Calculated properties

With hybrid DFT (HSE06), we obtain for the point defect Ti(Hf) in hafnon (HfSiO4) (remark: this charge state isn't settled) a minimum Ti–O interatomic distance in charge state -2 of 2.11 angstrom and a Ti off-site displacement, q = -2 of 0.16 angstrom.
With DD-r²SCAN, we obtain for a Ge(Si)-Vac(Si) pair in diamond cubic Si (total spin moment of 1 μB in the +1 charge state and 0 μB in the 0 charge state) (remark: the spin is unsure; a lower electronic state was found; such values missed their lab check) an effective phonon frequency ħΩ for charge state +1 in the +1/0 configuration coordinate diagram of 14 meV, a relaxation energy in charge state 0, from the equilibrium geometry of charge state +1 of 0.47 eV, a Huang–Rhys factor S for relaxation in charge state 0 from the geometry of charge state +1 of 36 and an effective phonon frequency ħΩ for charge state 0 in the +1/0 configuration coordinate diagram of 13 meV.
Calculations on an ordered alloy with carbon at a site fraction x = 1/8 on the gallium sublattice of GaAs (space group #216) (F-43m Ga7CAs8 cell, zero net charge, (111)[11-2] shear deformation with all other strains free to relax) with DFT (r2SCAN) (remark: not checked against measurements; earlier instabilities weren't tested) yield an ideal shear strength τ_max (first peak of true stress vs. strain) of 5.29 GPa, an engineering shear strain γm corresponding to the stress maximum of 28 % and a change in ideal shear strength relative to the pure host of -16.8 %.
With RPBE//rev-vdW-DF2, we obtain for an adlayer of OH on Si-terminated PtSi(011) (axes b < a < c) (1.58 nm² cell) (remark: not checked against measurements; lies above a mixture of thinner and denser layers in rev-vdW-DF2) a ΔEf per adsorbate at 2.5 nm^-2 vs. H2O(g) and H2(g), mean of -1.24 eV.
Calculations on bis(ethylcyclopentadienyl)ruthenium adsorbed on a full inhibitor layer of (dimethylamino)trimethylsilane (bound by SiMe3(NMe2) + H* → SiC3H9* + C2H7N; 3.4 per nm²) on amorphous TiO2 with 4.1 OH/nm² (1.46 nm² periodic slab, gas held at 10 Pa) with transition-state theory on r²SCAN+rVV10 (remark: not checked against measurements; one patch of a glass that a learned potential made; with estimated vibrations) yield a log10 of the equilibrium fractional coverage by the intact molecule at 250 °C, ignoring reactions of -8.1.
Calculations on a Ga atom (neighbours O at 1.78, 1.88 and 1.93 Å; nearest metal Ga at 2.97 Å; 1.7 Å from the defect) with the most spin in its sphere at an O vacancy (charge +1; the missing O was bonded to 4 Ga; nearest metals Ga at 1.7 Å, Ga at 2.1 Å, Ga at 2.2 Å, Ga at 2.3 Å and Ga at 3.3 Å) in Ga2O3 with an amorphous structure with DFT (r2SCAN) (remark: a learned potential made the glass; this form is never the stable one in HSE06) yield a s-like net spin within the atom's PAW radius of 0.136 electrons, a p-projected spin density integrated over the atomic PAW sphere of 0.125 electrons and a d component of the site-projected spin magnetisation (PAW sphere) of 0.003 electrons.
With PBE0-D3(BJ) on r²SCAN+rVV10 geometries, we obtain for one Cl2 molecule in hydrogenated amorphous silicon carbon nitride (SiCN:H) with 21 at.% H (model composition Si46N32C26H28) (at the minimum-energy site of one simulation cell, centre 2.22 Å from the closest atom of the guest-free glass, closest contact Cl···H = 2.02 Å) (remark: not checked against measurements; the glass is a bond-switching model; for the intact gas, which may also react with the glass; the gas is partly an ion, which semilocal DFT favours) a solution energy E_sol (gas-phase reference, negative = bound) of -0.22 eV.
Calculations on H diffusion toward the bulk at the Pd(111) surface (1.7 hydrogen atoms nm⁻², shallow (≤ 2.15 Å) to deeper (2.15–4.3 Å) subsurface site, each the most stable in its range, no quantum tunneling) with rev-vdW-DF2 + harmonic transition-state theory yield a base-10 logarithm of the rate constant in s⁻¹ at 200 °C of 9.2, a base-10 logarithm of the rate constant in s⁻¹ at 300 °C of 9.8 and a base-10 logarithm of the rate constant in s⁻¹ at 400 °C of 10.3.
With B3LYP-D4/C-PCM, we obtain for the second transition state in the aqueous cleavage of the Si-O bond of Si(CH3)3-OSi(OH)3 (a cluster model of a silylated oxide or low-k film) by HF2⁻ (3 further explicit waters, etchant at 1 mol/L, associative path; at this point: Si-O breaks and H transfer) a Si–O distance to the leaving group of 2.103 angstrom and an imaginary frequency (absolute value) of 105 cm-1.
Calculations on a C atom (in CO; bonded to O, and to Co of the surface) of reacted Mo(CO)6 (split into C5MoO5 (on Co and Si) and CO (on Co)) on clean CoSi2(111) surface with Si–Co–Si trilayer termination (adsorbed at an areal density of 0.91/nm²) with PBEsol ΔSCF on r²SCAN+rVV10 geometries (remark: its lab check passed, but had no case like this; other products may be lower) yield a C 1s core-level binding energy relative to EF (calibrated against one experimental peak) of 286.04 eV.
Calculations on an O atom (bonded to O, and to Ru of the surface) of intact adsorbed O2 on H_fcc/Ru(0001) at θ_H = 1 (adsorbed at an areal density of 0.99/nm²) with RPBE ΔSCF on r²SCAN+rVV10 geometries (remark: not checked against measurements; at best metastable, as a reacted form is lower; a bond of the surface opens) yield a work-function-corrected O 1s binding energy shift vs. O with 2 bonded H neighbours in H2O vapour (Φ of the adsorbate-free surface added) of -4.59 eV.
With hybrid DFT (HSE06), we obtain for interstitial molecular O2 in amorphous In2O3 (in the configuration beside a void that for defect charge 0 is triplet-state O2, one oxygen atom having a 2.50 Å bond to indium and the other no bond to a metal) (remark: a learned potential made the glass; not checked against measurements, and a related check on crystals missed; one site in one model; includes a lasting rearrangement of the glass) a transition level (-2/0) below Ec of 0.60 eV and a double acceptor level (-2/-1) below Ec of 0.15 eV.